First-principles data

* orthorhombic Sr3Pd6As4P2 [Immm]: r²SCAN DOS at E_F 0.37 per eV per atom
* Ag2HgF6 [P-1]: HSE06 calculated VBM–CBM gap 2.6 eV
* monoclinic VCl2F2 [P2/c]: r2SCAN+U+rVV10 site-resolved magnetic moment (V) 0.86 μ_B, site-resolved magnetic moment (Cl) -0.03 μ_B
* orthorhombic Ca11InP9 [Iba2]: r2SCAN with spin–orbit coupling band gap E_g including spin-orbit coupling (r2SCAN) 1.70 eV
* orthorhombic dicesium chromium tetrachloride [Cmce]: r2SCAN+U+rVV10 effective mass of electrons 1.90 m₀
* monoclinic Na2CaNpCl8 [P2/m]: r2SCAN+rVV10 V/N 27 Å³ per atom
* monoclinic MnGe2F6 [P2_1/c]: r2SCAN+U magnetic moment 0.0 μB per atom
* Y3ScMg2 [P4/mmm]: r²SCAN closest Y–Mg contact distance 3.31 angstrom, closest Y–Sc contact distance 3.37 angstrom